Calculated properties

compound & space group & functional & incompressibility [GPa] & experimental value \\
\hline
cubic PdIn & Pm$\bar{3}$m, cubic & r²SCAN & 134 & - \\
BaIrGeO & P4/nmm & r2SCAN+rVV10 & 119 & - \\
K2Hf9N12 & C2/m & r²SCAN & 132 & - \\
orthorhombic IrPd$_{4}$Cu$_{9}$Ga$_{2}$ & Cmmm, orthorhombic & r²SCAN & 175 & - \\
tetragonal SrSc$_{5}$As$_{5}$S & P4/mmm, tetragonal & r²SCAN & 79 & - \\
trigonal ZnSe & P$\bar{3}$m1, trigonal & r2SCAN+rVV10 & 29 & ZnSe (F-43m): bulk modulus 64 GPa \\
tetragonal Pd$_{2}$AgHg & P4/mmm, tetragonal & r²SCAN & 135 & - \\
rhombohedral Li$_{6}$SrHf$_{2}$Zr$_{2}$N$_{8}$ & R$\bar{3}$m, rhombohedral & r²SCAN & 149 & - \\
monoclinic Sr$_{3}$CuO$_{2}$(O$_{2}$)$_{2}$ & P2$_{1}$/c, monoclinic & r2SCAN+U+rVV10 & 90 & - \\
CdZn4Be3Se8 & Cmm2 & r²SCAN & 68 & - \\
LiMg2Al9Sb8Te4 & I222 & r2SCAN+rVV10 & 48 & - \\
hexagonal Ta$_{7}$Nb$_{12}$N$_{20}$ & P6$_{3}$/mmc, hexagonal & r²SCAN & 326 & - \\
rhombohedral AgCuAl$_{2}$O$_{4}$ & R$\bar{3}$m, rhombohedral & r2SCAN+rVV10 & 185 & - \\
orthorhombic Pd$_{9}$Si$_{2}$ & Pnma, orthorhombic & r²SCAN & 178 & - \\
rhombohedral KAl$_{7}$Si$_{2}$F$_{30}$ & R$\bar{3}$m, rhombohedral & r²SCAN & 32 & - \\
PtHg2 & P4/mmm & r²SCAN & 100 & - \\
orthorhombic Sc$_{2}$Ge & Pnma, orthorhombic & r²SCAN & 73 & - \\
monoclinic SrV$_{2}$F$_{12}$ & C2/c, monoclinic & r2SCAN+U+rVV10 & 20 & - \\
tetragonal TiPt$_{7}$ & I4/mmm, tetragonal & r²SCAN & 260 & - \\
half-Heusler ZrNiSn & F$\bar{4}$3m, cubic & r²SCAN & 132 & - \\
orthorhombic CsZr$_{8}$Si$_{8}$Sb$_{4}$Te$_{4}$ & Cmmm, orthorhombic & r2SCAN+rVV10 & 57 & - \\
tetragonal CsCo$_{8}$Ni$_{12}$N$_{4}$ & P4/mmm, tetragonal & r²SCAN & 62 & - \\
rock-salt CaTe & Fm$\bar{3}$m, cubic & r2SCAN+rVV10 & 42 & bulk modulus 41.8 GPa (rocksalt) \\
tetragonal BaB$_{2}$C$_{2}$ & P4/mbm, tetragonal & GGA-PBEsol & 128 & - \\